First-principles data

triclinic CdTlF$_{6}$ (space group P$\bar{1}$, no. 2) was studied in BEEF-vdW, where its ΔH$_{f}$ equals -1.7 eV atom⁻¹.
monoclinic TiNbSi$_{2}$ (space group C2/m, no. 12) was studied in PBEsol, where its ΔH$_{f}$ equals -0.5 eV atom⁻¹.
Within SevenNet-l3i5 (machine-learned potential), orthorhombic CsZnI$_{3}$ (space group Cmc2$_{1}$, no. 36) is found to have a ΔH$_{f}$ of -1.1 eV atom⁻¹.
Within LDA, orthorhombic SnHg$_{2}$Se$_{2}$Te (space group Imm2, no. 44) (remark: doubtful: it includes the strain energy of another functional's geometry) is found to have a ΔH$_{f}$ of -0.2 eV atom⁻¹.